According to r²SCAN+rVV10, TlBiSnS3 (space group P21/m) has an electron effective mass m* of 0.23 m_0.

According to r²SCAN+rVV10, C15H22O2 (space group P21, No. 4) has an electron effective mass m* of 8.10 m_0.

According to r²SCAN+rVV10, Tl2AgU2Te6 (space group C2/m, No. 12) has an electron effective mass m* of 1.10 m_0.

At the r²SCAN+rVV10 level, LaTeI (space group Pmmn, No. 59) shows an electron effective mass m* of 1.40 m_0.

At the r2SCAN level, Sm(SO4)(OH) (samarium hydroxide sulfate) (space group P21/c, No. 14) shows an electron effective mass m* of 2.30 m_0.

According to r2SCAN, Mg2PdF8 (space group C2/m, No. 12) has an electron effective mass m* of 5.90 m_0.

At the r²SCAN+U+rVV10 level, VCl3·6H2O (space group P21/c, No. 14) shows an electron effective mass m* of 40.00 m_0.

At the r2SCAN level, TlCe2CuS4 (space group Cmcm) shows an electron effective mass m* of 1.30 m_0.

According to r²SCAN+U, elpasolite Cs2KCrF6 has an electron effective mass m* of 4.80 m_0.

According to r²SCAN+rVV10, InSn4As5 (space group R3m, No. 160) has an electron effective mass m* of 0.13 m_0.

According to r2SCAN, Mg3(BO3)(OH)3 (space group P63/m, No. 176) has an electron effective mass m* of 0.83 m_0.

At the r²SCAN+U level, MgMoF6 (space group R-3, No. 148) shows an electron effective mass m* of 35.00 m_0.

At the r²SCAN+rVV10 level, Mg3HgSe4 (space group P-43m) shows an electron effective mass m* of 0.18 m_0.

At the r2SCAN level, KMg4AsP2 (space group P4/mmm, No. 123) shows an electron effective mass m* of 0.42 m_0.

According to r2SCAN, La2Tc2O7 (space group Fd-3m, No. 227) has an electron effective mass m* of 2.30 m_0.

At the r²SCAN+rVV10 level, C22H24N4NiO8 (space group P-1) shows an electron effective mass m* of 12.00 m_0.

At the r2SCAN level, Ba2CmTaO6 (space group R-3, No. 148) shows an electron effective mass m* of 0.99 m_0.

According to r2SCAN, CsRbCdH4 (space group Cmcm, No. 63) has an electron effective mass m* of 0.59 m_0.

According to r²SCAN+U, PbBiFeTiO6 (space group Imm2, No. 44) has an electron effective mass m* of 1.70 m_0.

At the r²SCAN+rVV10 level, K3Na2TlBr6 (space group C2/m, No. 12) shows an electron effective mass m* of 0.88 m_0.

At the r2SCAN level, TcAlGe (space group I4mm, No. 107) shows an electron effective mass m* of 0.48 m_0.

According to r²SCAN+rVV10, Rb2AgPuCl6 (space group I4/m, No. 87) has an electron effective mass m* of 10.00 m_0.

At the r2SCAN level, KBaRhO3 (space group C2/m) shows an electron effective mass m* of 15.00 m_0.

At the r2SCAN level, scheelite-type potassium perruthenate shows an electron effective mass m* of 5.80 m_0.

According to r2SCAN, SrLa7Cu3ZnO16 (space group P1, No. 1) has an electron effective mass m* of 1.10 m_0.

At the r2SCAN level, TlInSiF6 (space group P3m1, No. 156) shows an electron effective mass m* of 0.84 m_0.

At the r²SCAN+rVV10 level, Zr3TiS8 (space group R-3m, No. 166) shows an electron effective mass m* of 0.74 m_0.

According to r2SCAN, Mg2ScPN4 (space group Pmn21, No. 31) has an electron effective mass m* of 1.50 m_0.

At the r²SCAN+rVV10 level, TlYGeS4 (space group P21/m, No. 11) shows an electron effective mass m* of 0.72 m_0.

At the r2SCAN level, NiGaIO6 (space group P-31c, No. 163) shows an electron effective mass m* of 0.41 m_0.

At the r²SCAN+rVV10 level, Na2UNp2Se6 (space group C2/m, No. 12) shows an electron effective mass m* of 1.60 m_0.

At the r²SCAN+rVV10 level, PaSbSe4 (space group C2/m, No. 12) shows an electron effective mass m* of 3.50 m_0.